First-principles data

Formula & Case & Theory & Remark & log10 of the uptake rate ratio of W(110) to HfO$_2$ at 150 °C & log10 of the uptake rate ratio of W(110) to HfO$_2$ at 250 °C & log10 of the uptake rate ratio of W(110) to HfO$_2$ at 350 °C \\
\hline
clean W(110) vs. amorphous HfO$_2$ with 6.7 OH/nm² & initial uptake of tetrakis(dimethylamido)hafnium after the inhibitor benzaldehyde (100 Pa; a full layer wherever it stays), precursor supplied at 10 Pa & transition-state theory on rev-vdW-DF2//r2SCAN+rVV10 (no better than guessing on published processes) & this method missed its lab check on sticking probabilities; first steps on ideal surfaces, not a film's selectivity; one patch of a glass that a learned potential made; this approach missed its lab check on selectivity; uptake on W(110) may be too high & -7.8 & -8.4 & -8.6 \\